Ti2TaCrN3 (C2/m)
functional: r²SCAN
density of states within about 0.4 eV of the Fermi level: 0.455 states/eV per atom
spin polarisation near the Fermi level: -0.13 %
largest spin moment on one atom: 2.260 μB
energy of mixing from Ti2Cr2N3 and Ti2Ta2N3 in the I4/mmm structure: -40.68 meV/atom

MgHf$_{12}$Al$_3$ (P4/mmm, tetragonal), Hf$_{i}^{0}$ defect, supercell of 32 atoms
functional: r²SCAN+SOC
density of states within about 0.4 eV of the Fermi level: 0.848 states/eV per atom

Ta$_2$CrB$_2$ (P4/mbm, tetragonal)
functional: GGA-PBEsol
density of states within about 0.4 eV of the Fermi level: 0.299 states/eV per atom

Ni$_3$C (R$\bar{3}$c, rhombohedral)
functional: HSE
density of states within about 0.4 eV of the Fermi level: 0.356 states/eV per atom

PtCu (I4$_1$/amd, tetragonal)
functional: HSE
density of states within about 0.4 eV of the Fermi level: 0.463 states/eV per atom

TaZn$_2$Ga$_4$ (I4/mmm, tetragonal), Va$_{Ta}^{0}$ defect, supercell of 28 atoms
functional: r²SCAN+D3(BJ)-ATM
density of states within about 0.4 eV of the Fermi level: 0.202 states/eV per atom

Ir2Co4Pt (C2)
functional: GGA-PBEsol
remark: doubtful: it relaxed to a cell whose proportions differ from the given one's by over 8%
density of states within about 0.4 eV of the Fermi level: 1.366 states/eV per atom
spin polarisation near the Fermi level: -12.93 %
largest spin moment on one atom: 1.577 μB

Mn2Ga3 (P4/m), Pb substituting for Ga (next to 8 Ga and 4 Mn), 1 in 18
functional: GGA-PBEsol
density of states within about 0.4 eV of the Fermi level: 0.567 states/eV per atom
spin polarisation near the Fermi level: -15.36 %
net spin moment of the cell: 29.95 μB
largest spin moment on one atom: 2.736 μB

Hf4TaSe10 (P-3m1)
functional: optB88-vdW
density of states within about 0.4 eV of the Fermi level: 0.239 states/eV per atom

Hf2TaGe6 (C222)
functional: r²SCAN
density of states within about 0.4 eV of the Fermi level: 0.279 states/eV per atom

Sc5GeSe5 (C2/m)
functional: GGA-PBEsol
density of states within about 0.4 eV of the Fermi level: 0.233 states/eV per atom
shear modulus (Hill average): 49.33 GPa
Young's modulus (Hill average): 120.9 GPa
Poisson's ratio (Hill average): 0.225
longitudinal speed of sound in a polycrystal: 5.314 km/s
transverse speed of sound in a polycrystal: 3.166 km/s

CaInB$_2$O$_6$ (R$\bar{3}$, rhombohedral)
functional: GGA-PBEsol
density of states within about 0.4 eV of the Fermi level: 0.474 states/eV per atom

Ti5NbNi6Ag3 (Cm), far pair
functional: OFR2
density of states within about 0.4 eV of the Fermi level: 0.816 states/eV per atom

RuRh$_2$Co$_2$Al$_5$ (Cm, monoclinic), Fe$_{Al}$ defect (next to 6 Al, 3 Co, 4 Rh and 1 Ru), 1 out of 15
functional: r²SCAN
density of states within about 0.4 eV of the Fermi level: 0.246 states/eV per atom
spin polarisation near the Fermi level: 3.21 %
net spin moment of the cell: 5.226 μB
largest spin moment on one atom: 3.289 μB

Ti$_2$As (Pnma, orthorhombic), Sn$_{As}$ defect, 1 out of 8
functional: GGA-PBEsol
density of states within about 0.4 eV of the Fermi level: 0.875 states/eV per atom

Nb$_3$In (Pm$\bar{3}$n, cubic)
functional: DFT-LDA
density of states within about 0.4 eV of the Fermi level: 1.353 states/eV per atom